Calculations on CaSiP2 [No. 19] with DFT (r2SCAN) yield an energy above competing phases of 7 meV/atom.
Calculations on CsAgZnTe2 [Cmme] with r²SCAN+rVV10 yield an energy above competing phases of -5 meV/atom.
Calculations on ZnGa2SiN4 [I-42m] with DFT (r2SCAN) yield an energy above competing phases of 11 meV/atom.
With r²SCAN+rVV10, we obtain for Li2AuI3 [No. 21] an energy above competing phases of 31 meV/atom.
With DFT (r2SCAN), we obtain for Na2MgIn4 [No. 139] an energy above competing phases of 34 meV/atom.
Calculations on La2Rh2Au [Cmmm] with DFT (r2SCAN) yield an energy above competing phases of 8 meV/atom and a states at Fermi level of 0.55 per eV per atom.
With r²SCAN+rVV10, we obtain for AlSeCl [No. 62] an energy above competing phases of -3 meV/atom.
Calculations on SiBPF10 [No. 8] with r²SCAN+rVV10 yield an energy above competing phases of 24 meV/atom.
Calculations on Li5NdB16O28 [No. 1] with DFT (r2SCAN) yield an energy above competing phases of 38 meV/atom.
Calculations on GeCl2 (germanium dichloride) [No. 62] with r²SCAN+rVV10 yield an energy above competing phases of 79 meV/atom.
Calculations on Cs3Ag2Pb2Cl9 [No. 64] with DFT (r2SCAN) yield an energy above competing phases of 16 meV/atom.
With DFT (r2SCAN), we obtain for Ti3C2N [No. 194] an energy above competing phases of 68 meV/atom and a states at Fermi level of 0.29 per eV per atom.
Calculations on Li3YBi2Se2S4 [No. 164] with r²SCAN+D4 yield an energy above competing phases of 10 meV/atom.
Calculations on TiAl [Cmcm] with DFT (r2SCAN) yield an energy above competing phases of 55 meV/atom and a states at Fermi level of 0.72 per eV per atom.
Calculations on NaMg4AlP4 [No. 12] with DFT (r2SCAN) yield an energy above competing phases of 47 meV/atom.
Calculations on PdCuZn [No. 65] with DFT (r2SCAN) yield an energy above competing phases of 47 meV/atom and a states at Fermi level of 0.25 per eV per atom.
Calculations on MoAl5 [No. 155] with DFT (r2SCAN) yield an energy above competing phases of 7 meV/atom.
With DFT (r2SCAN), we obtain for MoGeSi [No. 129] an energy above competing phases of 42 meV/atom and a states at Fermi level of 0.08 per eV per atom.
Calculations on RaCaPb2F8 [No. 119] with DFT (r2SCAN) yield an energy above competing phases of 38 meV/atom.
Calculations on HfN (hafnium nitride) [No. 194] with DFT (r2SCAN) yield an energy above competing phases of -61 meV/atom and a states at Fermi level of 0.10 per eV per atom.
With DFT (r2SCAN), we obtain for monoclinic zinc orthoborate an energy above competing phases of 28 meV/atom.
Calculations on alpha-lead tin fluoride [No. 129] with r²SCAN+rVV10 yield an energy above competing phases of -6 meV/atom.
Calculations on CaY5As4 [No. 164] with DFT (r2SCAN) yield an energy above competing phases of 49 meV/atom and a states at Fermi level of 0.35 per eV per atom.
Calculations on Pd2CuH3 [No. 44] with DFT (r2SCAN) yield an energy above competing phases of 57 meV/atom.